Computed values

## tetragonal P42/nmc ZrO2 with La substituting 6.25% of the cation sites and charge-compensating vacancies on 1.56% of the O sites, clamped to the polar phase's (111) plane at +3% biaxial strain, in its own lowest orientation, one quasi-random Zr30La2O63 cell
r2SCAN+rVV10 results
remark: the tetragonal cell is distorted, and is tetragonal only on average
average Bader charge of La: 2.16 e
average Bader charge of Zr: 2.68 e
average Bader charge of O: -1.35 e